First-principles data

LDA gives a thin (001)-oriented layer of calcium bromide (~11 Å thick) an E_vac − E_CBM of 2.57 eV.
WC predicts that the (11-20) facet of ordered Mg0.5Cd0.5S0.5Se0.5 (space group R3m) (slab thickness = 6.2 Å) has an E_vac − E_CBM of 3.58 eV.
HSE06@PBE gives a two-dimensional (2D) nanosheet of 3R-molybdenum diselenide (4 ML) (remark: doubtful) an E_vac − E_CBM of 3.62 eV.
PBEsol predicts that the (110) surface of zinc-blende MgSe (space group F-43m) (8.4 Å film) has an E_vac − E_CBM of 3.55 eV.
PBE gives the (11-20) facet of AlGaO3 (space group R3c) (slab thickness = 7.3 Å) an E_vac − E_CBM of 4.68 eV.
PBE gives the (010) surface of P2Te3 (space group Pnma) (5.8 Å film) an E_vac − E_CBM of 4.47 eV.
revTPSS gives the (11-20) facet of ordered Li2S0.5Se0.5 (space group R-3m) (slab thickness = 4.2 Å) an E_vac − E_CBM of 1.67 eV.
HSE06 gives the (100) surface of PNbS4 (space group I-4) (5.6 Å film) (remark: doubtful: the cells may differ in a second way, such as a distortion that only some of them made, so their differences needn't come from the stated change) an E_vac − E_CBM of 4.61 eV.
PBEsol gives the (11-20) facet of ordered In0.5Ga0.5Sb (space group P3m1) (slab thickness = 4.5 Å) an E_vac − E_CBM of 3.81 eV.
PBE predicts that the (11-20) facet of ScTlSe2 (space group R-3m) (slab thickness = 3.9 Å) has an E_vac − E_CBM of 3.49 eV.
PBEsol gives the (001) facet of α-cristobalite germania (slab thickness = 10.8 Å) an E_vac − E_CBM of 5.92 eV.
LDA gives the (010) surface of AlGa3As4 (space group Cm) (9.9 Å film) an E_vac − E_CBM of 4.15 eV.
PBE+D3(BJ) predicts that a two-dimensional (2D) nanosheet of WMo2S6 (space group Cm) (number of layers: 1) has an E_vac − E_CBM of 4.01 eV.
LDA predicts that the (10-10) facet of SnSi5C6 (space group P31m) (slab thickness = 9.5 Å) has an E_vac − E_CBM of 4.16 eV.
PBEsol predicts that a two-dimensional (2D) nanosheet of GeCrTe3 has an E_vac − E_CBM of 4.68 eV.
MS2 predicts that the (10-10) facet of hexagonal cadmium telluride (slab thickness = 4.0 Å) has an E_vac − E_CBM of 3.45 eV. When CdTe (zinc blende, F-43m) is measured, the electron affinity is 4.28 eV (300 K).